formula  space group  system  theory  remark  enthalpy of formation [eV per atom]
TiNiGe (titanium nickel germanide)  #62  -  LDA  doubtful: it includes the strain energy of another functional's geometry  -0.75
In$_{4}$Ga$_{2}$AsP$_{5}$  #8  -  MACE-MPA-0 (machine-learned potential)  -  -0.29
ordered TiGa$_{0.25}$Al$_{0.75}$  #47  -  AM05  doubtful: it includes the strain energy of another functional's geometry  -0.44
ordered Si$_{0.5}$Ge$_{2.5}$N$_{4}$  #82  -  PET-OMat-S+D3(BJ) (machine-learned potential)  -  -0.34
intermetallic Ta$_{3}$WMo$_{2}$  #38  -  r²SCAN  -  -0.09
SnTiSiO6  P1  -  PBE  -  -2.33
ordered LiGaTe$_{1.5}$Se$_{0.5}$  #42  -  PET-OMat-S (machine-learned potential)  -  -0.68
In$_{3}$Ga$_{3}$As$_{2}$Sb$_{4}$  #8  -  MACE-MPA-0+D3(BJ) (machine-learned potential)  -  -0.11
ordered Sb$_{2}$S$_{1.5}$Te$_{1.5}$  #8  -  MACE-MPA-0+D3(BJ) (machine-learned potential)  -  -0.22
Hf$_{2}$Zr$_{3}$CN$_{4}$  #166  -  PBEsol  -  -1.80
ordered Al$_{0.375}$Ga$_{0.625}$N  #119  -  PBEsol  -  -0.95
YSc$_{5}$N$_{6}$ (yttrium scandium nitride)  #164  -  PBE  -  -1.86
Mg$_{2}$ZnCl$_{6}$ (magnesium zinc chloride)  #12  2D form, 1 layer  MACE-MPA-0+D3(BJ) (machine-learned potential)  -  -1.77
ordered Mg$_{0.5}$Cd$_{0.5}$Cl$_{2}$  #12  2D form, 1 layer  PBE+D3(BJ)  -  -1.56
intermetallic AuAg$_{3}$  #194  -  PBEsol  -  -0.04
Se$_{2}$S$_{7}$  #1  -  LDA  doubtful: it includes the strain energy of another functional's geometry  -0.05